[ωB97M-V//ωB97X-D3(BJ)] gaseous RhCp(PF3), name: (cyclopentadienyl)(trifluorophosphine)rhodium (remark: a ground state's spin is unsure): weight of Rh-centered 4d orbitals in the vertical-ionization hole orbital = 51 %, weight of C-centered 2p orbitals in the vertical-ionization hole orbital = 38 %, weight of P-centered 3p orbitals in the vertical-ionization hole orbital = 6 %, root-mean-square (RMS) radius of the orbital from which the electron is removed in vertical ionization = 1.8 angstrom
[LAK on r²SCAN geometries] a-InGaZnO4 cooled at a rate of 3 × 10¹² K/s, Ga atom (bonded to 5 O at 1.85 to 2.04 Å), defect-free quenched configuration #5 (remark: such values missed their lab check; a learned potential made the glass): ⁷¹Ga quadrupolar coupling constant C_Q = 10.9 MHz